First-principles data

compound	space group	case	functional	remark	result
B1 vanadium carbide	-	-1% biaxial strain in the (001) plane	LDA	-	D(E) averaged from about 0.2 eV below to about 0.2 eV above EF 0.521 states/eV per atom; avg. Fermi velocity vF 4.963 10⁵ m/s; strain energy 5.140 meV per atom; average in-plane stress (tensile positive) -8.770 GPa
orthorhombic HfSnSe4	Cmmm	-	WC	-	D(E) averaged from about 0.2 eV below to about 0.2 eV above EF 0.190 states/eV per atom
trigonal ordered W0.5Mo0.5N	P-3m1	-1.5% uniaxial strain along [1-100]	PBE	-	D(E) averaged from about 0.2 eV below to about 0.2 eV above EF 0.457 states/eV per atom; avg. Fermi velocity vF 7.155 10⁵ m/s; strain energy 3.585 meV per atom; uniaxial stress σ (positive in tension) -7.664 GPa
Hf2Si2PI	P4mm	+2% uniaxial strain along [001], other dimensions held	AM05	doubtful	D(E) averaged from about 0.2 eV below to about 0.2 eV above EF 0.195 states/eV per atom
hexagonal In2NP	P-6m2	-	SCAN	doubtful	D(E) averaged from about 0.2 eV below to about 0.2 eV above EF 0.140 states/eV per atom
tetragonal Rb2AuInI6	P4/mmm	on the lattice of Cs2AuInI6	PBE	-	D(E) averaged from about 0.2 eV below to about 0.2 eV above EF 0.116 states/eV per atom
orthorhombic WMoPtSi3	Amm2	-	TPSS	-	D(E) averaged from about 0.2 eV below to about 0.2 eV above EF 0.697 states/eV per atom
hexagonal TaSn	P63/mmc	-	rev-vdW-DF2	-	D(E) averaged from about 0.2 eV below to about 0.2 eV above EF 1.165 states/eV per atom; avg. Fermi velocity vF 2.945 10⁵ m/s